GGA-PBE gives a (0001) film of TaGe2 (about 9 Å thick) a workfunction of 4.31 eV.

GGA-PBEsol gives the (110) surface plane of Li2PtSb (F-43m) (film thickness 13.5 Å) an average DOS within approximately ±0.2 eV of the Fermi level of 0.345 states/eV per atom.

HSE06@PBE gives a nanosheet of ordered InOCl0.5Br0.5 (Pmm2) (1 layer thick) (remark: doubtful) an IP of 8.19 eV.

r²SCAN gives the (11-20) surface plane of hR6-calcium disilicide (film thickness 3.8 Å) (remark: doubtful: it includes the strain energy of another functional's geometry) an E_surf of 0.92 J m⁻².

SevenNet-0 (machine-learned potential) predicts that the (100) surface plane of barium monosilicide (Cmcm) (film thickness 5.0 Å) has an E_surf of 0.36 J m⁻².

MACE-MPA-0 (machine-learned potential) predicts that the (111) surface plane of cuprite cuprous oxide (film thickness 12.1 Å) has an E_surf of 0.78 J m⁻².

GGA-PBEsol gives K5Sr2P3 (I4/mmm) a hole conductivity effective mass (directional harmonic mean) of 0.654 m0.

GGA-PBEsol predicts that TaFe (Pm-3m) has an average volume per atom of 13.9 A^3/atom.

GGA-PBEsol gives Sc replacing Mo (ScMo) in TaMoS2Te2 (P-6m2) (1/4 substitution) (remark: doubtful: it includes the strain energy of another functional's geometry) a substitution energy of -1.19 eV.

r²SCAN gives the (111) surface plane of antifluorite diiridium phosphide (film thickness 9.7 Å) a workfunction of 4.98 eV.

GGA-PBE gives the (100) surface plane of ordered MgSe0.4Te0.6 (C2/m) (film thickness 13.7 Å) an IP of 5.16 eV.

GGA-PBEsol gives a neutral O vacancy (next to 1 Ir and 1 Mo) in IrMoO5 (Amm2) (under +1.2% of biaxial strain in the (001) plane (on the ordered crystal's own axes), 28-atom cell) a mean outward displacement of first-shell atoms from the defect site of 0.038 Å and a maximum change in position of a host atom of 0.484 Å.

r²SCAN gives neutral interstitial H (H_i) in ordered HgTe0.5Se0.5 (P-4m2) (32 atoms per supercell, pure elements as reference) a formation enthalpy of 0.80 eV.

GGA-PBEsol gives a nanosheet of tin diselenide an EA of 5.37 eV.

r2SCAN+SOC predicts that a (001) film of MgTe (about 12 Å thick) has an IP of 5.09 eV.

GGA-PBEsol predicts that ordered Al0.375In0.125Ga0.5Sb (P1) has an average distance d_avg from Al to the 4 nearest atoms of 2.669 Å.

GGA-PBEsol predicts that the (11-20) surface plane of lithium thioindate (R3m) (film thickness 5.6 Å) has a mean nearest-neighbor separation of 2.433 Å, a distance between the top and bottom atomic planes of the slab of 4.134 Å and a shortest interatomic distance d_min of 2.395 Å.

GGA-PBE predicts that a neutral Se vacancy defect (VSe) in a sheet of ordered GaTe0.5Se0.5 (supercell of 36 atoms) has an out-of-plane distance between the outermost atoms of 5.141 Å, a mean outward displacement of first-shell atoms from the defect site of -0.180 Å and a maximum change in position of a host atom of 0.210 Å.

GGA-PBE gives a neutral Sb-on-Al antisite (SbAl) in ordered Ga0.5Al0.5Sb (R3m) (28 atoms per supercell, pure elements as reference) a formation enthalpy of 1.67 eV.

GGA-PBEsol predicts that a neutral Te vacancy defect (VTe) (next to 2 Bi and 1 Sb) in a sheet of BiSbSeTe2 (20 atoms per supercell, pure elements as reference) has a formation enthalpy of 1.33 eV.

GGA-PBE gives the (110) surface of HfTa2Mo2C5 (C2/m) (8.9 Å film) a calculated VBM–CBM gap of 0.00 eV.

optB88-vdW gives a sheet of NbWS4 (Cm) (1 layer) a workfunction of 6.06 eV.

GGA-PBE predicts that ordered ZnSe0.5Te0.5 (R3m) has an average volume per atom of 26.5 A^3/atom.

GGA-PBEsol gives Pd6GeSi2 (P-62m) an E_form of -0.68 eV per atom.